We ran RPBE//r²SCAN+rVV10 on the etch step (*Si)SiCl3 + Br(g) → *Si• + SiBrCl3(g) (Br• breaking the last Si-Si back bond; once the site has reacted with 2 Cl2) on Si(100)-(2×1):Cl with one Cl on each dimer atom (A = 1.18 nm² per surface cell) (remark: r2SCAN+rVV10 missed its lab check on barriers; a lower path may exist; includes the strain of a crowded layer; its electronic state is in doubt; semilocal DFT tends to lower or remove radicals' barriers) and found that its reverse barrier height referenced to the adsorbed products is 5.70 eV. When the reaction SiH2Cl2(g) → SiHCl2* + H* (dissociative adsorption; SiHCl2 goes to the Sn atom and H to the Ge atom) at the two atoms of one dimer (bare Ge and bare Sn) on otherwise H-passivated Ge(001)-2×1 surface (lateral cell area of 2.56 nm²) is calculated with HSE06-D3(BJ)//r²SCAN+rVV10 (remark: r2SCAN+rVV10 missed its lab check on barriers; one fragment hasn't reached its own site; the product isn't quite the equation's; the saddle may be that of another motion), the reverse barrier relative to an intermediate state is 0.88 eV. When the etch step (*Ge)2(*GeI)GeI + I(g) → (*Ge)2GeI2 + *GeI• (I• breaking the Ge-Ge dimer bond) on Ge(100)-(2×1):I with one I on each dimer atom (A = 1.28 nm² per surface cell) is calculated with HSE06-D3(BJ)//r²SCAN+rVV10 (remark: this method missed its lab check on barriers; a barrierless path may exist; its electronic state is in doubt; semilocal DFT tends to lower or remove radicals' barriers; the product isn't quite the equation's), the barrier for the reverse step, starting from an intermediate is 0.60 eV. When the ligand transfer O* + COF2 → O-COF* + F*, which hands F to a top Y atom (originally bonded to 5 O) on bare bixbyite Y2O3(111) (1.94 nm² cell) is calculated with ωB97M-V//r²SCAN+rVV10 (remark: not checked against measurements; a higher saddle may lie on the way; the saddle covers only a later part of the step; the saddle covers only part of the step), the Eb,rev is 1.50 eV. We ran RPBE//r²SCAN+rVV10 on the etch step *GaCl2 + *N + HF(g) + H2O(g) → *GaCl2-F + *N-H + H2O(g), where F is shared with Ga (HF splitting its H-F bond over GaCl2 and N, with H2O as the proton's relay) on Cl-covered GaN(0001) having three Cl atoms for each four uppermost Ga (A = 1.05 nm² per surface cell) (remark: not checked against measurements; a higher saddle may lie on the way; other bonds change too; the polar slab has an unscreened field; the product isn't quite the equation's; the saddle covers only a later part of the step; the saddle covers only part of the step) and found that its reverse barrier height referenced to the adsorbed products is 1.38 eV. We ran HSE06-D3(BJ)//r²SCAN+rVV10 with a ωB97M-V cluster correction on the reaction O-SiHCl2* + OH → O-SiCl2* + H2O (hydrogen abstraction by a radical; following O-H* + SiHCl3 → O-SiHCl2* + HCl; the grafted Si is bonded to one O of the surface) on SiO₂(101) (α-cristobalite, 4.9 single silanols/nm²) (lateral cell size 1.63 nm²) (remark: not checked against measurements; a higher saddle may lie on the way; depends by tenths of an eV on whether the radical is hydrogen-bonded; depends on whether the radical takes a hydrogen bond; the saddle covers only a later part of the step; the saddle covers only part of the step) and found that its reverse activation barrier Ea,r with respect to the adsorbed products is 1.24 eV. When a near-interface Si dangling bond backed by three Si, Al₂O₃ on Si(001) (0.5 Å into the Si from interface 2, the lower (001) face of Si against Al2O3, total charge 0, reaction: among the atoms of Si• + HCl, a step that breaks O-H) is calculated with RPBE (remark: one path at one site in one model; a more direct path may be much lower; more than one step, with one saddle converged; the path dips below its end; not checked against measurements), the ETS − EFS is 0.18 eV. When a Ge dangling bond (backed by three Si) near the interface of SiO2 on relaxed Si0.75Ge0.25(001) (0.5 Å into the Si0.75Ge0.25 from interface 2, total charge 0, reaction: Ge• + H2O → Ge-OH + H) is calculated with DFT-r2SCAN (remark: one path at one site in one model; the released atom ends up bonded, not free; an end point may not be fully relaxed; the products have a lower arrangement; not checked against measurements), the ETS − EFS is 0.53 eV and the ΔE = E_final − E_initial is 1.25 eV.